Calculated properties

According to PBE, zircon-type gadolinium orthovanadate has a computed band gap of 2.91 eV.